Computed values

Crystal & Symmetry & Method & Result \\
\hline
BaSr7Cu2Co6O24 & Amm2 & r²SCAN+U & mean atoms-in-molecules (AIM) basin volume for Ba 19.4 Å³; mean atoms-in-molecules (AIM) basin volume for Sr 15.0 Å³; mean atoms-in-molecules (AIM) basin volume for Cu 7.5 Å³; mean atoms-in-molecules (AIM) basin volume for Co 6.7 Å³; mean atoms-in-molecules (AIM) basin volume for O 11.5 Å³ \\
BaNiMo2O8 & R-3 & r²SCAN+U & mean atoms-in-molecules (AIM) basin volume for Ba 24.5 Å³; mean atoms-in-molecules (AIM) basin volume for Ni 8.6 Å³; mean atoms-in-molecules (AIM) basin volume for Mo 10.6 Å³; mean atoms-in-molecules (AIM) basin volume for O 14.5 Å³ \\
Cm5Nb2O12 & C2/m & DFT-r2SCAN & mean atomic basin volume of curium from Bader analysis 17.6 Å³; mean atoms-in-molecules (AIM) basin volume for Nb 9.5 Å³; mean atoms-in-molecules (AIM) basin volume for O 14.1 Å³ \\
AgO3Sb & C2/m, no. 12 & DFT-r2SCAN & mean atoms-in-molecules (AIM) basin volume for Ag 19.7 Å³; mean atoms-in-molecules (AIM) basin volume for Sb 9.2 Å³; mean atoms-in-molecules (AIM) basin volume for O 13.9 Å³ \\
AgAu3Mg6 & P21/m, no. 11 & DFT-r2SCAN & mean atoms-in-molecules (AIM) basin volume for Mg 6.6 Å³; mean atoms-in-molecules (AIM) basin volume for Ag 35.1 Å³; mean atoms-in-molecules (AIM) basin volume for Au 36.1 Å³ \\
CrN3Sr & Cmcm, no. 63 & DFT-r2SCAN & mean atoms-in-molecules (AIM) basin volume for Sr 17.8 Å³; mean atoms-in-molecules (AIM) basin volume for Cr 9.1 Å³; mean atoms-in-molecules (AIM) basin volume for N 14.2 Å³ \\
MoO5PbRb & C2/c, no. 15 & DFT-r2SCAN & mean atoms-in-molecules (AIM) basin volume for Rb 26.7 Å³; mean atoms-in-molecules (AIM) basin volume for Pb 18.8 Å³; mean atoms-in-molecules (AIM) basin volume for Mo 11.6 Å³; mean atoms-in-molecules (AIM) basin volume for O 18.8 Å³ \\
Al3Au4Sc2 & Cmce, no. 64 & DFT-r2SCAN & mean atoms-in-molecules (AIM) basin volume for Sc 11.8 Å³; mean atoms-in-molecules (AIM) basin volume for Au 28.6 Å³; mean atoms-in-molecules (AIM) basin volume for Al 7.6 Å³ \\
CuZnSe2 & P3m1 & DFT-r2SCAN & mean atoms-in-molecules (AIM) basin volume for Cu 14.6 Å³; mean atoms-in-molecules (AIM) basin volume for Zn 14.3 Å³; mean atoms-in-molecules (AIM) basin volume for Se 28.4 Å³ \\
spinel CdLu2S4 & - & DFT-r2SCAN & mean atoms-in-molecules (AIM) basin volume for Lu 13.7 Å³; mean atoms-in-molecules (AIM) basin volume for Cd 21.0 Å³; mean atoms-in-molecules (AIM) basin volume for S 30.2 Å³ \\
Hg3La & P63/mmc, no. 194 & DFT-r2SCAN & mean atoms-in-molecules (AIM) basin volume for La 22.8 Å³; mean atoms-in-molecules (AIM) basin volume for Hg 27.0 Å³ \\
C4H4O4Pb & P21/c, no. 14 & r²SCAN+rVV10 & mean atoms-in-molecules (AIM) basin volume for Pb 20.9 Å³; mean atoms-in-molecules (AIM) basin volume for H 6.3 Å³; mean atoms-in-molecules (AIM) basin volume for C 6.7 Å³; mean atoms-in-molecules (AIM) basin volume for O 15.0 Å³ \\
TaW & P21/m, no. 11 & DFT-r2SCAN & mean atoms-in-molecules (AIM) basin volume for Ta 15.4 Å³; mean atoms-in-molecules (AIM) basin volume for W 18.2 Å³ \\
Cu2InMg2 & P4/mbm, no. 127 & DFT-r2SCAN & mean atoms-in-molecules (AIM) basin volume for Mg 6.2 Å³; mean atoms-in-molecules (AIM) basin volume for Cu 23.0 Å³; mean atoms-in-molecules (AIM) basin volume for In 27.4 Å³ \\
CrPt2Rh8 & C2/m, no. 12 & DFT-r2SCAN & mean atoms-in-molecules (AIM) basin volume for Cr 9.4 Å³; mean atoms-in-molecules (AIM) basin volume for Rh 14.0 Å³; mean atoms-in-molecules (AIM) basin volume for Pt 15.8 Å³ \\
As4Ba3Ga2 & C2/m, no. 12 & r²SCAN+rVV10 & mean atoms-in-molecules (AIM) basin volume for Ba 28.5 Å³; mean atoms-in-molecules (AIM) basin volume for Ga 17.8 Å³; mean atoms-in-molecules (AIM) basin volume for As 35.1 Å³ \\
F6LiNiTl & P42nm, no. 102 & r²SCAN+U & mean atoms-in-molecules (AIM) basin volume for Li 3.1 Å³; mean atoms-in-molecules (AIM) basin volume for Tl 14.9 Å³; mean atoms-in-molecules (AIM) basin volume for Ni 8.8 Å³; mean atoms-in-molecules (AIM) basin volume for F 14.0 Å³ \\
NdRhZn & Pnma & DFT-r2SCAN & mean atoms-in-molecules (AIM) basin volume for Nd 19.6 Å³; mean atoms-in-molecules (AIM) basin volume for Rh 23.6 Å³; mean atoms-in-molecules (AIM) basin volume for Zn 16.4 Å³ \\
Rh4Sc2YZn & R-3m, no. 166 & DFT-r2SCAN & mean atoms-in-molecules (AIM) basin volume for Y 13.3 Å³; mean atoms-in-molecules (AIM) basin volume for Sc 10.1 Å³; mean atoms-in-molecules (AIM) basin volume for Rh 21.4 Å³; mean atoms-in-molecules (AIM) basin volume for Zn 12.8 Å³ \\
Cu4GaSi3Sr2 & P-4m2, no. 115 & DFT-r2SCAN & mean atoms-in-molecules (AIM) basin volume for Sr 17.2 Å³; mean atoms-in-molecules (AIM) basin volume for Cu 16.0 Å³; mean atoms-in-molecules (AIM) basin volume for Ga 17.4 Å³; mean atoms-in-molecules (AIM) basin volume for Si 19.8 Å³ \\
epsilon-Co & P4132, no. 213 & DFT-r2SCAN & mean atoms-in-molecules (AIM) basin volume for Co 10.9 Å³ \\
AgAuBa2Bi2 & P-6m2, no. 187 & r²SCAN+rVV10 & mean atoms-in-molecules (AIM) basin volume for Ba 28.6 Å³; mean atoms-in-molecules (AIM) basin volume for Ag 27.5 Å³; mean atoms-in-molecules (AIM) basin volume for Au 31.6 Å³; mean atoms-in-molecules (AIM) basin volume for Bi 39.2 Å³ \\
EuRhO3 & Pnma & DFT-r2SCAN & mean atoms-in-molecules (AIM) basin volume for Eu 14.4 Å³; mean atoms-in-molecules (AIM) basin volume for Rh 11.5 Å³; mean atoms-in-molecules (AIM) basin volume for O 11.1 Å³ \\
CoFeO6Sb & P-31c, no. 163 & r²SCAN+U & mean atoms-in-molecules (AIM) basin volume for Co 6.6 Å³; mean atoms-in-molecules (AIM) basin volume for Fe 7.9 Å³; mean atoms-in-molecules (AIM) basin volume for Sb 8.8 Å³; mean atoms-in-molecules (AIM) basin volume for O 11.5 Å³ \\
CaCu3S3 & R-3 & DFT-r2SCAN & mean atoms-in-molecules (AIM) basin volume for Ca 12.9 Å³; mean atoms-in-molecules (AIM) basin volume for Cu 12.8 Å³; mean atoms-in-molecules (AIM) basin volume for S 24.5 Å³ \\
Am2Pd2Zn & Immm, no. 71 & DFT-r2SCAN & mean atoms-in-molecules (AIM) basin volume for Am 23.6 Å³; mean atoms-in-molecules (AIM) basin volume for Pd 22.2 Å³; mean atoms-in-molecules (AIM) basin volume for Zn 17.8 Å³ \\
Ag4Ba3Sr4 & Immm, no. 71 & DFT-r2SCAN & mean atoms-in-molecules (AIM) basin volume for Ba 36.0 Å³; mean atoms-in-molecules (AIM) basin volume for Sr 29.6 Å³; mean atoms-in-molecules (AIM) basin volume for Ag 52.0 Å³ \\
Sc5CoAl4 & P4/mmm & DFT-r2SCAN & mean atoms-in-molecules (AIM) basin volume for Sc 12.2 Å³; mean atoms-in-molecules (AIM) basin volume for Co 22.1 Å³; mean atoms-in-molecules (AIM) basin volume for Al 25.6 Å³ \\
Zr6In2N & Fm-3m & DFT-r2SCAN & mean atoms-in-molecules (AIM) basin volume for Zr 18.5 Å³; mean atoms-in-molecules (AIM) basin volume for In 29.5 Å³; mean atoms-in-molecules (AIM) basin volume for N 12.5 Å³ \\
Cs2Cu2IrO6 & R-3m, no. 166 & r²SCAN+U & mean atoms-in-molecules (AIM) basin volume for Cs 30.5 Å³; mean atoms-in-molecules (AIM) basin volume for Cu 14.3 Å³; mean atoms-in-molecules (AIM) basin volume for Ir 10.4 Å³; mean atoms-in-molecules (AIM) basin volume for O 13.6 Å³ \\
Au6Hf2Rh & C2/m, no. 12 & DFT-r2SCAN & mean atoms-in-molecules (AIM) basin volume for Hf 12.6 Å³; mean atoms-in-molecules (AIM) basin volume for Rh 17.0 Å³; mean atoms-in-molecules (AIM) basin volume for Au 19.3 Å³ \\
Ag2CoF4 & Pbca, no. 61 & r²SCAN+U & mean atoms-in-molecules (AIM) basin volume for Ag 19.2 Å³; mean atoms-in-molecules (AIM) basin volume for Co 8.7 Å³; mean atoms-in-molecules (AIM) basin volume for F 12.1 Å³ \\